Computed values

α-quartz SiO2(10-10) with 7.6 vicinal silanols per nm², etch step (*O)3Si(OH) + HF(g) + NH3(g) → (*O)3SiF + H2O(g) + NH3(g) (HF replacing OH, with NH3 as the proton's relay), 1.31 nm² cell by r2SCAN+rVV10 (remark: the saddle covers only a later part of the step) => change in outward dipole moment per cell from the initial surface to the transition state 0.83 e Å
(110)-oriented germanium in which every top surface atom carries one H atom, etch step (*Ge)(*GeH)2Ge(OCH3) + HF(g) → (*Ge)(*GeH)GeF(OCH3) + *GeH2 (HF breaking the Ge-Ge chain bond), 1.36 nm² cell by r2SCAN+rVV10 => change in outward dipole moment per cell from the initial surface to the transition state -0.19 e Å, Hirshfeld charge on the reacting F atom at the transition state -0.21 e, Hirshfeld charge on the reacting H atom at the transition state 0.01 e, change in surface-normal dipole per cell with products adsorbed vs. the pre-reaction surface (outward positive) -0.12 e Å
otherwise H-covered Si(110), reaction SnH3* + H* → SnH2* + H2(g) (elimination from an adsorbed fragment; the group's H leaves with the other site's H) at two bonded surface atoms (Si-SnH3 and Si-H), 1.25 nm² cell by r2SCAN+rVV10 => change in outward dipole moment per cell from the initial surface to the transition state 0.20 e Å, Hirshfeld charge on the reacting Si atom in the transition state -0.06 e, Hirshfeld charge on the reacting Sn atom in the transition state 0.39 e
uncovered GaN (10-10) crystal face, etch step PF3(g) → F (on 1 Ga) + PF2 (on 1 Ga and 1 N), with the surface's Ga-N formed, and Ga-N parted (PF3 breaking its P-F bond), 0.99 nm² cell by r2SCAN+rVV10 (remark: the saddle covers only a later part of the step) => change in outward dipole moment per cell from the initial surface to the transition state -0.16 e Å
diamond(100)-(2×1) with each dimer atom capped by one H, etch step (*C)2(*CH)CH + HF(g) + HF(g) → (*C)2(*CH)CF + HF(g) + H2(g) (HF replacing H, with a second HF as the proton's relay), 1.01 nm² cell by r2SCAN+rVV10 (remark: the saddle may be that of another motion) => change in outward dipole moment per cell from the initial surface to the transition state -1.43 e Å
uncovered In0.5Ga0.5As (110) crystal face, etch step (*AsH)(*Cl)GaCl2 → the surface without it + GaCl3(g) (GaCl3 leaving; once the site has reacted with 3 HCl), 1.46 nm² cell by r2SCAN+rVV10 (remark: the alloy is an ordered stand-in) => Δμ per cell along the outward normal (final minus initial surface, any gaseous product removed) 0.65 e Å
Si0.5Ge0.5(100)-(2×1), with one H on each dimer atom, etch step H2O2(g) → H2O (near the surface, with no covalent bond to it) + O (on a further Ge and its neighbour Si), with the surface's Ge-Si parted (the first reaction of H2O2 near the Si-Si back bond of (*GeH)(*Si)2SiH), near the site: one Si that starts bonded to Si at 2.35, Ge at 2.38, Ge at 2.40 and Ge at 2.41 Å, 1.22 nm² cell by r2SCAN+rVV10 (remark: a structure isn't fully relaxed; one random arrangement of the alloy) => change in outward dipole moment per cell from the initial surface to the transition state 0.00 e Å, Hirshfeld charge on the reacting Si atom at the transition state 0.05 e
bixbyite-structure Y2O3(111) after fluorination, 9.3 F·nm⁻², etch step *YF2 + *O + HF(g) + HF(g) → *YF2-F + *O-H + HF(g) (HF splitting its H-F bond over YF2 and O, with a second HF as the proton's relay), at a site with one Y that starts bonded to O at 2.20, O at 2.22, O at 2.28, O at 2.33, F at 2.29 and F at 2.38 Å, 1.94 nm² cell by r2SCAN+rVV10 (remark: the surface has many forms, and lower ones may exist) => Δμ per cell along the outward normal (final minus initial surface, any gaseous product removed) -0.35 e Å
amorphous Al2O3 with 7.2 F per nm², etch step HCl(g) → Cl (on 1 Al) + H (on 1 O), with the surface's O-Al and O-Al parted (HCl splitting its H-Cl bond, starting over Al and O), 1.11 nm² cell by r2SCAN+rVV10 (remark: a surface atom is also pulled from its site; one patch of a glass that a learned potential made; the surface is metastable, as it has a lower form) => change in surface-normal dipole per cell with products adsorbed vs. the pre-reaction surface (outward positive) -0.09 e Å
bare AlN (11-20) surface, neutral Sc atom on Al's site, 1.07 nm² cell by r2SCAN+rVV10 => change in the cell's outward dipole (with Sc in the top atomic layer, from the slab with Sc in the fifth atomic layer) 0.26 e Å, change in the cell's outward dipole (with Sc in the second atomic layer, from the slab with Sc in the fifth atomic layer) -0.01 e Å, change in the cell's outward dipole (with Sc in the third atomic layer, from the slab with Sc in the fifth atomic layer) 0.02 e Å, change in the cell's outward dipole (with Sc in the fourth atomic layer, from the slab with Sc in the fifth atomic layer) -0.01 e Å
H-terminated 4H-SiC(0001) (one H per surface Si atom), etch step (*C)2SiH2 + H(g) → (*C)SiH3 + *C• (H• breaking the Si-C back bond, from the Si side; once the site has reacted with 1 H2), 0.98 nm² cell by r2SCAN+rVV10 (remark: on the hexagonally stacked one of this polytype's two terraces) => change in surface-normal dipole per cell with products adsorbed vs. the pre-reaction surface (outward positive) 0.02 e Å
amorphous Si3N4 substrate covered with NH2 at 4.3 per nm² and NH at 4.3 per nm², etch step (*N)2SiF2 + HCl(g) → (*N)SiClF2 + *NH (HCl breaking the Si-N back bond; once the site has reacted with 1 HF), at the Si that starts bonded to F at 1.59, F at 1.60, N at 1.71 and N at 1.73 Å, whose 1.71 Å bond breaks, 1.16 nm² cell by r2SCAN+rVV10 (remark: one patch of a glass that a learned potential made; one site of one small amorphous model; the saddle covers only a later part of the step; the saddle may be that of another motion; the surface is metastable, as it has a lower form) => change in outward dipole moment per cell from the initial surface to the transition state -0.47 e Å, Hirshfeld charge on the reacting N atom at the transition state -0.24 e, Hirshfeld charge on the reacting Si atom at the transition state 0.51 e, Hirshfeld charge on the reacting Cl atom at the transition state -0.29 e, Hirshfeld charge on the reacting H atom at the transition state 0.10 e
bare AlAs (110) surface, reaction As4(g) → As4* (adsorption of a growth species), 1.36 nm² cell by r2SCAN+rVV10 => change in the cell's outward dipole (with the molecule adsorbed, from the slab before adsorption) 0.30 e Å
uncovered GaAs (110) crystal face, etch step (*As)2(*AsH)GaCl → the surface without it + GaCl(g) (GaCl leaving; once the site has reacted with 1 HCl), 1.35 nm² cell by r2SCAN+rVV10 (remark: a structure isn't fully relaxed; it's only for a move to another site; the saddle may be that of another motion) => change in outward dipole moment per cell from the initial surface to the transition state 0.07 e Å